DFT results

## Sr2Ni3Pd3Sn (P1)
PET-OMat-S (machine-learned potential) results
shear modulus (Hill average): 26.53 GPa
Young's modulus (Hill average): 71.84 GPa
highest zone-centre vibration of the computed cell: 218.1 cm⁻¹
energy of mixing from Sr2Pd6Sn and Sr2Ni6Sn in the C2/m structure: 10.16 meV/atom
Poisson's ratio (Hill average): 0.354
longitudinal speed of sound in a polycrystal: 3.912 km/s

## cubic Mn2TiSb (Fm-3m, No. 225)
GGA-PBEsol results
elastic Debye temperature: 496.6 K